Relaxed structures from a DFT study of P on As's site at the Ga core of the 30° Shockley partial in GaAs (F-43m)

They can include metastable forms and reference structures, such as a clean host or a free molecule. Learned potentials proposed many of the starting structures, and made any amorphous part.

The defect in the dipole's cell (As287Ga288P, charge -2), relaxed in r2SCAN:
576
Lattice="21.4436 -19.6645 0.9696 20.3312 19.6645 -0.8532 0 0 16.0337" pbc="T T T"
As 12.494 9.405 -0.365
Ga 28.734 10.227 -0.274
As 17.195 6.129 -0.19
Ga 19.514 6.94 -0.154
Ga 26.473 6.944 -0.197
As 19.492 9.395 -0.164
As 26.433 9.393 -0.203
Ga 14.827 10.214 -0.236
Ga 21.809 10.212 -0.154
As 14.854 12.676 -0.205
Ga 24.219 3.674 -0.1
As 24.164 6.126 -0.148
As 21.814 12.666 -0.116
Ga 17.187 13.487 -0.129
Ga 24.128 13.49 -0.141
As 24.16 15.942 -0.063
Ga 15.155 0.391 0.034
As 17.247 15.942 -0.041
Ga 19.579 16.775 -0.011
As 12.893 -0.438 0.063
Ga 26.858 -2.857 0.233
Ga 12.952 -2.892 0.264
As 31.64 -3.582 0.393
Ga 10.732 -6.254 0.474
Ga 31.622 -6.065 0.493
As 10.717 -3.848 0.476
As 8.403 -7.005 0.611
Ga 6.134 -2.874 0.745
Ga 33.995 -2.8 0.863
As 6.215 -0.411 0.937
Ga 3.958 0.419 0.982
As 41.198 -0.425 1.114
Ga 38.918 0.412 1.169
As 4.227 2.875 1.215
As 34.154 -0.356 1.284
Ga 6.595 3.665 1.291
As 6.641 6.134 1.377
Ga 34.487 3.751 1.509
Ga 8.986 6.925 1.547
As 34.511 6.189 1.552
Ga 11.328 10.254 1.613
As 11.415 2.794 1.673
As 32.183 3.016 1.685
As 13.686 6.122 1.714
Ga 29.941 6.981 1.729
As 29.901 9.423 1.708
Ga 13.727 3.658 1.784
As 27.64 6.137 1.802
Ga 16.012 6.94 1.799
As 16 9.4 1.782
As 22.965 9.391 1.846
Ga 18.326 10.213 1.838
Ga 25.275 10.208 1.811
As 25.27 12.656 1.846
As 18.433 2.855 1.899
As 25.383 2.858 1.909
Ga 20.741 3.67 1.913
Ga 27.679 3.683 1.852
As 20.683 6.124 1.858
Ga 22.994 6.939 1.852
As 18.342 12.669 1.877
Ga 20.663 13.489 1.898
As 9.514 -0.613 1.95
As 23.221 -0.419 2.044
As 30.042 -0.402 1.952
Ga 11.702 0.358 2.045
Ga 18.576 0.404 2.045
Ga 25.519 0.405 2.007
As 20.712 15.944 1.983
Ga 23.032 16.778 1.966
As 16.289 -0.419 2.074
As 18.725 -16.788 2.214
Ga 21.041 -15.959 2.184
As 21.043 -3.686 2.184
Ga 16.4 -2.871 2.2
Ga 23.354 -2.87 2.188
As 21.105 -13.503 2.256
Ga 16.487 -12.668 2.321
Ga 23.428 -12.686 2.268
As 16.502 -10.22 2.335
As 23.451 -10.228 2.291
Ga 18.811 -9.406 2.291
Ga 25.777 -9.415 2.336
As 18.79 -6.955 2.27
As 25.768 -6.956 2.305
Ga 14.157 -6.152 2.338
Ga 21.101 -6.139 2.254
As 14.11 -3.703 2.274
As 28.051 -3.675 2.281
Ga 30.371 -2.816 2.319
Ga 28.093 -6.133 2.376
Ga 32.163 0.672 2.379
As 30.45 -10.259 2.478
Ga 11.882 -9.441 2.46
As 11.87 -7.008 2.479
As 32.792 -6.932 2.533
Ga 9.556 -2.965 2.464
Ga 7.244 -6.189 2.631
As 7.255 -3.755 2.701
Ga 35.134 -6.146 2.757
As 35.187 -3.687 2.845
Ga 37.545 -2.889 2.943
Ga 7.536 0.383 2.935
As 2.822 -0.421 2.977
Ga 0.544 0.417 3.037
As 37.78 -0.436 3.157
Ga 35.5 0.369 3.251
As 7.788 2.831 3.3
As 35.613 2.856 3.464
Ga 10.165 3.586 3.601
As 10.163 6.076 3.584
Ga 33.316 6.975 3.568
As 12.495 9.407 3.644
Ga 31.084 3.913 3.69
P 31.053 6.259 3.679
Ga 12.49 6.929 3.691
Ga 28.743 10.231 3.725
As 14.931 2.847 3.83
As 28.853 2.881 3.841
As 17.192 6.126 3.819
Ga 26.467 6.95 3.803
As 19.491 9.394 3.844
As 26.437 9.4 3.802
Ga 14.826 10.221 3.773
As 14.847 12.686 3.805
As 21.915 2.853 3.928
Ga 17.247 3.669 3.883
Ga 24.216 3.672 3.906
As 24.161 6.126 3.855
Ga 19.512 6.939 3.855
Ga 21.809 10.212 3.854
As 21.818 12.667 3.891
Ga 17.181 13.49 3.884
Ga 24.134 13.491 3.866
As 24.174 15.945 3.943
Ga 22.053 0.401 4.036
Ga 28.92 0.396 3.977
As 17.235 15.945 3.979
Ga 19.567 16.776 4.003
As 12.806 -0.442 4.108
As 19.76 -0.418 4.052
As 26.635 -0.412 4.053
Ga 15.095 0.395 4.056
As 22.184 -16.784 4.18
Ga 17.576 -15.965 4.236
Ga 24.52 -15.96 4.194
As 17.571 -3.693 4.205
As 24.534 -3.688 4.216
Ga 19.87 -2.87 4.176
Ga 26.85 -2.859 4.25
As 17.638 -13.506 4.301
As 24.586 -13.501 4.273
Ga 19.95 -12.685 4.268
Ga 26.924 -12.694 4.34
As 19.967 -10.228 4.292
Ga 15.34 -9.417 4.349
Ga 22.284 -9.412 4.291
As 15.321 -6.968 4.332
As 22.269 -6.956 4.268
Ga 17.624 -6.144 4.273
Ga 24.588 -6.143 4.294
Ga 12.943 -2.89 4.277
As 13.038 -10.251 4.44
As 26.952 -10.227 4.353
As 29.298 -6.933 4.406
As 31.657 -3.581 4.398
Ga 29.287 -9.41 4.457
Ga 10.701 -6.17 4.485
Ga 31.628 -6.065 4.498
As 10.665 -3.727 4.49
As 8.397 -6.994 4.615
Ga 6.162 -2.896 4.748
Ga 34.035 -2.839 4.856
As 6.311 -0.433 4.902
Ga 32.246 0.668 4.859
Ga 4.03 0.412 4.97
As 41.154 -0.423 5.14
Ga 38.867 0.413 5.209
As 4.241 2.873 5.218
As 34.364 -0.423 5.279
Ga 6.602 3.67 5.292
As 6.645 6.137 5.38
Ga 34.509 3.754 5.488
As 34.52 6.192 5.536
As 32.219 2.997 5.63
Ga 8.99 6.923 5.556
Ga 11.327 10.255 5.621
As 11.394 2.796 5.68
As 13.681 6.116 5.724
Ga 29.939 6.989 5.656
As 29.9 9.427 5.71
Ga 13.72 3.648 5.798
Ga 27.67 3.689 5.825
As 27.637 6.142 5.791
Ga 16.008 6.937 5.807
As 15.999 9.397 5.788
Ga 18.326 10.209 5.845
Ga 25.275 10.206 5.817
As 30.242 -0.344 5.949
As 18.436 2.856 5.907
As 25.376 2.858 5.916
Ga 20.744 3.67 5.922
As 20.684 6.124 5.866
Ga 22.995 6.938 5.858
As 22.965 9.39 5.853
As 18.345 12.665 5.882
As 25.267 12.653 5.857
Ga 20.666 13.488 5.904
Ga 18.589 0.404 6.037
Ga 25.483 0.405 6.042
As 20.718 15.943 5.985
Ga 23.038 16.781 5.968
As 16.305 -0.421 6.056
As 23.196 -0.422 6.066
Ga 11.589 0.361 6.085
As 18.714 -16.787 6.226
Ga 21.034 -15.96 6.195
As 21.04 -3.688 6.196
Ga 16.403 -2.873 6.2
Ga 23.349 -2.872 6.198
As 21.102 -13.502 6.265
Ga 16.493 -12.664 6.313
Ga 23.426 -12.682 6.277
As 16.503 -10.218 6.344
As 23.452 -10.224 6.299
Ga 18.812 -9.405 6.3
Ga 25.78 -9.41 6.345
As 18.789 -6.954 6.281
As 25.777 -6.948 6.313
Ga 14.16 -6.154 6.34
Ga 21.098 -6.14 6.264
As 14.114 -3.706 6.275
As 28.075 -3.656 6.286
Ga 30.4 -2.779 6.317
Ga 11.882 -9.441 6.45
Ga 28.105 -6.119 6.381
As 30.451 -10.26 6.488
As 11.871 -7.009 6.453
As 32.789 -6.931 6.544
Ga 7.241 -6.195 6.644
Ga 9.54 -2.972 6.558
As 7.242 -3.761 6.729
Ga 35.129 -6.146 6.776
As 35.172 -3.685 6.879
Ga 37.525 -2.878 6.962
As 9.574 -0.605 7.015
As 2.848 -0.418 6.955
Ga 0.57 0.417 7.019
Ga 7.397 0.395 6.966
As 37.698 -0.418 7.206
Ga 35.406 0.445 7.336
As 7.764 2.833 7.31
As 35.596 2.902 7.484
Ga 10.155 3.576 7.618
As 10.157 6.069 7.597
Ga 33.376 6.986 7.569
Ga 31.085 3.734 7.676
As 31.07 6.183 7.663
Ga 12.486 6.927 7.7
As 12.494 9.405 7.652
Ga 28.735 10.226 7.729
As 14.939 2.843 7.837
As 28.812 2.888 7.838
As 17.194 6.129 7.827
Ga 26.473 6.944 7.806
As 26.434 9.392 7.81
Ga 14.827 10.214 7.781
As 14.854 12.676 7.811
Ga 28.996 0.444 7.912
As 21.916 2.853 7.939
Ga 17.249 3.673 7.889
Ga 24.218 3.674 7.916
As 24.163 6.126 7.861
Ga 19.514 6.94 7.863
As 19.492 9.395 7.853
Ga 21.809 10.212 7.862
As 21.814 12.666 7.9
Ga 17.187 13.487 7.888
Ga 24.128 13.49 7.876
As 26.698 -0.408 8.03
As 17.247 15.942 7.975
As 24.16 15.942 7.953
Ga 19.579 16.775 8.006
As 12.893 -0.438 8.08
As 19.739 -0.417 8.068
Ga 15.155 0.391 8.051
Ga 22.032 0.4 8.054
As 22.19 -16.785 8.183
Ga 17.576 -15.958 8.25
Ga 24.525 -15.961 8.197
As 17.564 -3.688 8.216
As 24.54 -3.684 8.221
Ga 19.865 -2.869 8.186
As 17.63 -13.5 8.307
As 24.588 -13.502 8.278
Ga 19.946 -12.684 8.276
Ga 26.926 -12.698 8.347
As 19.969 -10.227 8.3
Ga 22.286 -9.41 8.3
As 15.318 -6.962 8.342
As 22.272 -6.955 8.275
Ga 17.621 -6.139 8.283
Ga 24.592 -6.14 8.3
Ga 12.952 -2.892 8.281
Ga 26.858 -2.857 8.25
As 13.037 -10.234 8.446
As 26.952 -10.231 8.362
Ga 15.34 -9.41 8.358
As 29.294 -6.934 8.415
As 31.642 -3.582 8.41
Ga 29.285 -9.41 8.464
Ga 10.732 -6.254 8.49
Ga 31.623 -6.065 8.509
As 10.717 -3.848 8.492
As 8.403 -7.005 8.62
Ga 6.134 -2.873 8.762
Ga 33.999 -2.806 8.88
As 6.215 -0.411 8.954
Ga 3.958 0.419 8.999
As 41.198 -0.425 9.13
Ga 38.918 0.413 9.185
As 4.226 2.875 9.232
As 34.16 -0.364 9.3
Ga 6.594 3.665 9.308
As 6.641 6.134 9.394
Ga 34.488 3.747 9.527
As 34.527 6.187 9.558
Ga 8.986 6.925 9.565
Ga 11.328 10.253 9.629
As 11.414 2.793 9.69
As 32.188 2.997 9.692
As 13.686 6.123 9.731
Ga 29.911 7.002 9.683
As 29.897 9.437 9.714
Ga 13.727 3.658 9.801
As 27.625 6.136 9.808
Ga 16.012 6.941 9.816
As 16 9.4 9.799
Ga 25.277 10.207 9.825
As 18.433 2.856 9.916
As 25.382 2.857 9.925
Ga 20.742 3.671 9.93
Ga 27.679 3.682 9.866
As 20.685 6.124 9.874
Ga 22.998 6.939 9.866
As 22.966 9.39 9.861
Ga 18.326 10.212 9.855
As 18.342 12.669 9.894
As 25.271 12.655 9.861
Ga 20.664 13.489 9.915
As 9.514 -0.614 9.968
As 30.04 -0.406 9.97
Ga 25.518 0.404 10.023
As 20.712 15.944 10
Ga 23.032 16.778 9.983
As 16.289 -0.419 10.09
As 23.22 -0.419 10.06
Ga 11.702 0.358 10.062
Ga 18.577 0.404 10.062
As 18.725 -16.788 10.23
Ga 21.04 -15.959 10.2
As 21.043 -3.686 10.201
Ga 16.401 -2.87 10.216
Ga 23.353 -2.871 10.204
As 21.103 -13.503 10.271
Ga 16.498 -12.668 10.331
Ga 23.427 -12.686 10.284
As 23.45 -10.228 10.307
Ga 18.812 -9.405 10.307
As 18.791 -6.954 10.286
As 25.767 -6.957 10.322
Ga 21.101 -6.139 10.271
As 14.111 -3.702 10.291
As 28.05 -3.678 10.298
Ga 30.371 -2.819 10.336
As 16.504 -10.22 10.351
Ga 25.776 -9.416 10.353
Ga 14.158 -6.151 10.354
Ga 28.093 -6.135 10.392
Ga 32.167 0.657 10.394
As 30.449 -10.259 10.495
Ga 11.884 -9.441 10.474
As 11.87 -7.008 10.495
As 32.792 -6.933 10.55
Ga 9.556 -2.966 10.48
Ga 7.246 -6.193 10.645
As 7.256 -3.758 10.716
Ga 35.134 -6.149 10.774
As 35.188 -3.691 10.862
Ga 37.545 -2.89 10.96
As 2.821 -0.421 10.993
Ga 7.536 0.382 10.952
Ga 0.544 0.417 11.054
As 37.782 -0.437 11.174
Ga 35.502 0.365 11.268
As 7.788 2.83 11.317
As 35.614 2.854 11.481
Ga 10.165 3.586 11.618
As 10.162 6.076 11.601
Ga 33.379 6.995 11.581
Ga 31.083 3.851 11.708
As 31.05 6.265 11.699
Ga 12.49 6.929 11.708
As 12.495 9.407 11.661
Ga 28.741 10.23 11.742
As 14.931 2.847 11.847
As 17.194 6.126 11.836
Ga 26.468 6.952 11.819
As 26.436 9.4 11.819
Ga 14.826 10.221 11.791
As 14.847 12.685 11.823
As 21.916 2.854 11.945
As 28.841 2.863 11.858
Ga 17.247 3.669 11.9
Ga 24.217 3.672 11.923
As 24.162 6.126 11.871
Ga 19.515 6.939 11.872
As 19.493 9.394 11.861
Ga 21.811 10.211 11.87
As 21.819 12.666 11.908
Ga 17.181 13.489 11.901
Ga 24.135 13.49 11.883
Ga 28.911 0.383 11.994
As 17.235 15.945 11.996
As 24.175 15.944 11.96
Ga 19.567 16.776 12.02
As 12.807 -0.441 12.125
As 19.76 -0.417 12.069
As 26.628 -0.421 12.07
Ga 15.095 0.396 12.073
Ga 22.053 0.402 12.052
As 22.183 -16.784 12.196
Ga 24.519 -15.96 12.211
As 17.573 -3.689 12.222
As 24.531 -3.692 12.233
Ga 19.872 -2.868 12.193
Ga 17.577 -15.964 12.253
As 17.639 -13.506 12.318
As 24.584 -13.501 12.29
Ga 19.951 -12.685 12.285
As 19.967 -10.229 12.309
Ga 22.284 -9.413 12.308
As 15.326 -6.96 12.349
As 22.267 -6.958 12.285
Ga 17.628 -6.139 12.29
Ga 24.587 -6.145 12.31
Ga 12.943 -2.89 12.293
Ga 26.847 -2.865 12.267
Ga 26.922 -12.694 12.356
As 26.951 -10.228 12.37
Ga 15.349 -9.406 12.365
As 29.297 -6.934 12.423
As 31.657 -3.582 12.415
As 13.05 -10.236 12.456
Ga 29.286 -9.411 12.474
Ga 10.702 -6.171 12.502
Ga 31.628 -6.066 12.515
As 10.665 -3.728 12.507
As 8.398 -6.995 12.632
Ga 6.164 -2.899 12.764
Ga 34.037 -2.844 12.873
As 6.312 -0.436 12.919
Ga 32.25 0.653 12.878
Ga 4.03 0.411 12.987
As 41.154 -0.423 13.157
Ga 38.867 0.413 13.227
As 4.241 2.872 13.235
As 34.37 -0.431 13.297
Ga 6.602 3.67 13.309
As 6.644 6.137 13.397
Ga 34.509 3.753 13.503
As 34.535 6.191 13.562
Ga 8.989 6.923 13.572
Ga 11.327 10.254 13.638
As 11.394 2.796 13.697
As 32.225 2.977 13.657
As 13.682 6.116 13.741
Ga 29.906 7.011 13.739
As 29.895 9.444 13.738
Ga 13.72 3.648 13.814
Ga 27.67 3.686 13.845
As 27.621 6.14 13.818
Ga 16.009 6.937 13.824
As 16 9.397 13.805
Ga 25.276 10.205 13.837
As 18.437 2.856 13.924
As 25.375 2.857 13.934
Ga 20.745 3.67 13.939
As 20.687 6.124 13.884
Ga 23 6.938 13.878
As 22.966 9.389 13.871
Ga 18.326 10.209 13.862
As 18.345 12.665 13.899
As 25.268 12.652 13.874
Ga 20.667 13.488 13.92
As 30.239 -0.35 13.964
As 20.718 15.943 14.002
Ga 23.038 16.78 13.985
As 16.305 -0.421 14.073
As 23.195 -0.423 14.083
Ga 11.59 0.361 14.102
Ga 18.59 0.405 14.054
Ga 25.482 0.403 14.059
As 18.714 -16.787 14.243
Ga 21.034 -15.959 14.212
As 21.039 -3.688 14.213
Ga 16.404 -2.872 14.217
Ga 23.348 -2.873 14.215
As 21.1 -13.502 14.284
Ga 16.504 -12.665 14.337
Ga 23.425 -12.683 14.295
As 23.452 -10.224 14.316
Ga 18.813 -9.404 14.317
As 18.789 -6.953 14.298
As 25.776 -6.95 14.33
Ga 21.099 -6.14 14.282
As 14.115 -3.705 14.293
As 28.073 -3.659 14.303
Ga 30.398 -2.782 14.334
As 16.505 -10.217 14.361
Ga 25.779 -9.411 14.362
Ga 14.161 -6.153 14.357
Ga 28.104 -6.121 14.399
As 30.45 -10.26 14.505
Ga 11.884 -9.441 14.469
As 11.872 -7.008 14.47
As 32.789 -6.932 14.561
Ga 9.54 -2.972 14.575
Ga 7.243 -6.199 14.664
As 7.243 -3.764 14.746
Ga 35.129 -6.146 14.794
As 35.172 -3.686 14.899
Ga 37.524 -2.878 14.979
As 9.574 -0.606 15.03
As 2.848 -0.419 14.972
Ga 0.57 0.417 15.036
Ga 7.397 0.395 14.983
As 37.698 -0.418 15.224
As 7.764 2.833 15.327
Ga 35.406 0.446 15.355
As 35.596 2.903 15.501
Ga 10.155 3.576 15.635
As 10.157 6.069 15.613
Ga 33.375 6.986 15.588
Ga 31.084 3.735 15.694
As 31.07 6.183 15.714
Ga 12.486 6.927 15.716
Ga 28.996 0.444 15.928
As 14.939 2.843 15.854
As 28.813 2.888 15.857
Ga 17.249 3.673 15.906
As 26.698 -0.408 16.047
As 21.916 2.853 15.956
As 19.739 -0.417 16.085
Ga 22.032 0.4 16.071
As 22.19 -16.785 16.2
Ga 24.526 -15.961 16.214
As 17.564 -3.688 16.233
As 24.54 -3.684 16.238
Ga 19.865 -2.869 16.203
Ga 17.576 -15.958 16.268
As 17.631 -13.5 16.334
As 24.588 -13.502 16.295
Ga 19.946 -12.683 16.297
As 19.969 -10.227 16.318
Ga 22.286 -9.41 16.317
As 22.272 -6.955 16.293
Ga 17.621 -6.14 16.3
Ga 24.592 -6.14 16.317
Ga 26.926 -12.698 16.364
As 26.952 -10.231 16.379
Ga 15.34 -9.41 16.374
As 15.318 -6.962 16.359
As 29.294 -6.934 16.432
As 13.037 -10.235 16.465
Ga 29.285 -9.41 16.481
